Computed values

At the GGA-PBEsol level, spinel magnesium ferrite (remark: not the ground state; doubtful) shows a density of electronic states g(E) within roughly 0.4 eV on either side of the Fermi level of 0.831 states/eV per atom and a spin polarization around the Fermi energy of -9.94 %.